Simulation summary

Q: What does HSE06 ΔSCF on r²SCAN+rVV10 geometries give for an N atom (in ClH3NSi; bonded to 2 H and Si; accepting an H bond from N) of the adsorbed product of the step N-SiHCl2* + NH3 → N-SiHCl(NH2)* + HCl (earlier: SiHCl3 binds at N-H and loses Cl as HCl) on β-Si3N4(0001) with 6.0 NH2 and 6.0 NH per nm² (coverage 0.67 per nm²) (remark: its lab check passed, but had no case like this; the product may have lower forms)?
A: The core-level N 1s binding energy (from the vacuum level of the adsorbate-free surface, calibrated to one measured line) is 403.39 eV and the core-level N 1s binding-energy shift (relative to the substrate's own line) is 2.96 eV.

Task: estimate the HSE06 ΔSCF on r²SCAN+rVV10 geometries result for an N atom (bonded to 3 F, and to Hf of the surface) of intact adsorbed NF3 on OH-terminated m-HfO2(-111) (terminal OH: 2.3 nm⁻², bridging OH: 2.3 nm⁻²) (adsorbed at an areal density of 0.76/nm²) (remark: its lab check passed, but had no case like this; at best metastable, as a reacted form is lower; less sure, as electrons probably drifted into a level that the hole pulls down).
Answer: core-level N 1s binding energy (from the vacuum level of the adsorbate-free surface, calibrated to one measured line) 413.22 eV

Q: What does r²SCAN ΔSCF on r²SCAN+rVV10 geometries give for an N atom (in N2; bonded to N) of reacted N2O (split into N2 (on Ta) and O (on Ta)) on clean (100) facet of the cubic polymorph of TaN (distorted structure) (adsorbed at an areal density of 0.65/nm²) (remark: its lab check passed, but had no case like this; the thin slab distorts; the surface is metastable, as it has a lower form; the slab is probably too thin, so it may be 0.4 eV off; other products may be lower)?
A: The core-level N 1s binding energy (from the Fermi level, calibrated to one measured line) is 399.19 eV, the core-level N 1s binding-energy shift (relative to the substrate's own line) is 0.77 eV, the initial-state part of the N 1s shift (relative to the substrate's own line) is 1.35 eV and the final-state (screening) part of the N 1s shift (relative to the substrate's own line) is -0.58 eV.

Task: estimate the PBEsol ΔSCF on r²SCAN+rVV10 geometries result for a surface N atom (bonded to 2 H and Al, and to Si of the adsorbate; 0.1 Å above the adsorbate-free surface's top heavy atom) beside the adsorbed product of the step N-H* + SiH2Cl2 → N-SiH2Cl* + HCl on NH2/H-terminated AlN(10-10) (one NH2 on each top-layer Al, one H on each top-layer N) (adsorbed at an areal density of 1.08/nm²) (remark: its lab check passed, but had no case like this; the product may have lower forms).
Answer: core-level N 1s binding energy (from the vacuum level of the adsorbate-free surface, calibrated to one measured line) 403.24 eV and core-level N 1s binding-energy shift (relative to the substrate's own line) 2.30 eV

Q: What does HSE06 ΔSCF on r²SCAN+rVV10 geometries give for an N atom (in C4H11N2, which has no bond to the surface; bonded to H and 2 C; donating an H bond to O; N-C 1.32 to 1.46 Å) of reacted N,N'-dimethylacetamidine (turned into C4H11N2 (with H from the slab, with no bond to the surface)) on α-cristobalite SiO2(101) with 4.9 single silanols per nm² (coverage 0.61 per nm²) (remark: its lab check passed, but had no case like this; other products may be lower)?
A: The core-level N 1s binding energy (from the vacuum level of the adsorbate-free surface, calibrated to one measured line) is 405.86 eV.

Task: estimate the RPBE ΔSCF on r²SCAN+rVV10 geometries result for an N atom (in C8H24N4Ta; bonded to 2 C and Ta, and to Mo of the surface; N-C 1.45 to 1.47 Å, N-Ta 2.35 Å, N-surface Mo 2.19 Å) of reacted Ta(NMe2)5 (split into C8H24N4Ta (on Mo) and C2H6N (on Mo)) on clean (110) surface of molybdenum (adsorbed at an areal density of 0.89/nm²) (remark: its lab check passed, but had no case like this; other products may be lower).
Answer: core-level N 1s binding energy (from the Fermi level, calibrated to one measured line) 398.62 eV

Task: estimate the PBEsol ΔSCF on r²SCAN+rVV10 geometries result for a surface N atom (bonded to 5 Ti, and to B of the adsorbate; 0.1 Å above the adsorbate-free surface's top heavy atom) beside intact adsorbed BF3 on bare TiN(100) (coverage 0.86 per nm²) (remark: its lab check passed, but had no case like this).
Answer: core-level N 1s binding energy (from the Fermi level, calibrated to one measured line) 397.44 eV and core-level N 1s binding-energy shift (relative to the substrate's own line) 0.01 eV

Task: estimate the r²SCAN ΔSCF on r²SCAN+rVV10 geometries result for an N atom (bonded to 2 H and C, and to Cu of the surface) of intact adsorbed aniline on clean (111) surface of copper (adsorbed at an areal density of 1.14/nm²) (remark: its lab check passed, but had no case like this).
Answer: core-level N 1s binding energy (from the Fermi level, calibrated to one measured line) 400.25 eV

Q: What does HSE06 ΔSCF on HSE06+D3(BJ) geometries give for the mean line of the regular N atoms inside the h-BN in a stack of h-BN on monolayer WSe2 (remark: one small model of the interface)?
A: The core-level N 1s binding energy (from the valence band maximum of monolayer WSe2, calibrated to one measured line) is 397.33 eV.

Task: estimate the PBEsol ΔSCF on r²SCAN+rVV10 geometries result for an N atom (bonded to H and 2 C, and to Ru of the surface) of intact adsorbed HNEtMe on bare RuAl(110) (coverage 1.00 per nm²) (remark: its lab check passed, but had no case like this).
Answer: core-level N 1s binding energy (from the Fermi level, calibrated to one measured line) 400.12 eV

Task: estimate the r²SCAN ΔSCF on r²SCAN+rVV10 geometries result for an N atom (in C6H18N3Sn; bonded to 2 C and Sn, and to Ru of the surface; one of 2 alike) of reacted Sn(NMe2)4 (split into C6H18N3Sn (on Ru) and C2H6N (on Ru)) on clean (0001) surface of ruthenium (adsorbed at an areal density of 0.99/nm²) (remark: its lab check passed, but had no case like this; other products may be lower).
Answer: core-level N 1s binding energy (from the Fermi level, calibrated to one measured line) 398.41 eV

Q: What does r²SCAN ΔSCF on r²SCAN+rVV10 geometries give for an N atom (bonded to 2 C) of gaseous N,N'-dimethylacetamidine (HMe-amd) (free gas-phase molecule)?
A: The core-level N 1s binding energy (from the vacuum level, calibrated to one measured line) is 403.09 eV, the core-level N 1s binding-energy shift (relative to N bonded to 3 H in gaseous NH3) is -2.43 eV, the initial-state part of the N 1s shift (relative to N bonded to 3 H in gaseous NH3) is -0.71 eV and the final-state (screening) part of the N 1s shift (relative to N bonded to 3 H in gaseous NH3) is -1.72 eV.

Task: estimate the PBEsol ΔSCF on r²SCAN+rVV10 geometries result for an N atom (bonded to 2 C and Sn) of intact adsorbed Sn(NMe2)4 on InGaZnO4 (amorphous, bare surface) (adsorbed at an areal density of 0.86/nm²) (remark: its lab check passed, but had no case like this; one small patch, and a learned potential made the glass).
Answer: core-level N 1s binding energy (from the vacuum level of the adsorbate-free surface, calibrated to one measured line) 403.74 eV

Task: estimate the PBEsol ΔSCF on r²SCAN+rVV10 geometries result for an N atom (in N2; bonded to N) of reacted N2O (split into N2 (on Rh) and O (on Rh)) on clean (111) surface of rhodium (adsorbed at an areal density of 1.01/nm²) (remark: other products may be lower).
Answer: core-level N 1s binding energy (from the Fermi level, calibrated to one measured line) 398.93 eV

Task: estimate the HSE06 ΔSCF on r²SCAN+rVV10 geometries result for an N atom (bonded to 2 C and Si; one of 3 alike) of gaseous tris(dimethylamino)(methyl)silane (SiMe(NMe2)3) (isolated molecule).
Answer: core-level N 1s binding energy (from the vacuum level, calibrated to one measured line) 403.65 eV and core-level N 1s binding-energy shift (relative to N bonded to 3 H in gaseous NH3) -1.87 eV

Task: estimate the PBEsol ΔSCF on HSE06 geometries result for an added N atom (bonded to 3 Si at 1.79 to 1.85 Å; 1.2 Å into the Si from the interface) at a Si dangling bond (backed by three Si, a model of the Pb1 centre) with N in place of the Si (charge 0; 1.2 Å into the Si from the interface) in a stack of (001)Si/SiO2 structure (remark: atoms' shifts narrowly missed their lab check; one small model of the interface).
Answer: core-level N 1s binding energy (from the valence band maximum of Si, calibrated to one measured line) 397.75 eV